Computed values

We ran r2SCAN on Al on Si's site next to interstitial C in 4H-SiC in P63mc (4H polytype, charge +1, on the Si site with 4 C at 1.89 to 1.90 Å and the C site with 4 Si at 1.89 Å) (remark: such values missed their lab check) and found that its defect-induced change in the 1s binding energy of one carbon atom 1.0 Å from the center of the defect (initial-state model, relative to the perfect crystal) is 2.34 eV, its defect-induced change in the 1s binding energy of one carbon atom 1.7 Å from the center of the defect (initial-state model, relative to the perfect crystal) is 2.06 eV, its initial-state C 1s core-level shift (CLS) in binding energy vs. pristine bulk, mean over 2 atoms 2.2 Å from the defect centre is -0.13 eV, its defect-induced change in the 1s binding energy of one carbon atom 2.6 Å from the center of the defect (initial-state model, relative to the perfect crystal) is -0.01 eV, its defect-induced change in the 1s binding energy of one carbon atom 3.1 Å from the center of the defect (initial-state model, relative to the perfect crystal) is 0.46 eV and its defect-induced change in the 1s binding energy of one carbon atom 3.2 Å from the center of the defect (initial-state model, relative to the perfect crystal) is 0.44 eV.